First-principles data

| compound | system | method | remark | core-level Zn 2p3/2 binding-energy shift (relative to the substrate's own line) [eV] |
|---|---|---|---|---|
| fluorinated wurtzite ZnO(10-10), with 11.9 F per nm² | surface Zn atom (bonded to 3 O and F, and to O of the adsorbate; 2.5 Å below the adsorbate-free surface's top heavy atom) beside reacted HCOOH (split into CHO2 (on Zn) and H (on O)), adsorbed at an areal density of 0.75/nm² | PBEsol ΔSCF on r²SCAN+rVV10 geometries | its lab check passed, but had no case like this; the surface is metastable, as it has a lower form; other products may be lower | 0.43 |
| pristine surface of amorphous InGaZnO4 | surface Zn atom (bonded to 3 O, and to N of the adsorbate; 1.5 Å below the adsorbate-free surface's top heavy atom; one of 2 alike) beside intact adsorbed SiMe2(NMe2)2, adsorbed at an areal density of 0.86/nm² | HSE06 ΔSCF on r²SCAN+rVV10 geometries | its lab check passed, but had no case like this; one small patch, and a learned potential made the glass | 0.32 |